Q: What does AM05 give for Y3LuW4N12 [C2] (remark: doubtful: it includes the strain energy of another functional's geometry)?
A: The ΔE_mix vs. C2/c YWN3 and C2/c LuWN3 is -4.590 meV/atom.

Task: estimate the optPBE-vdW result for YLuW2N6 [C2/c, monoclinic] (remark: doubtful: it includes the strain energy of another functional's geometry).
Answer: ΔE_mix vs. C2/c YWN3 and C2/c LuWN3 9.962 meV/atom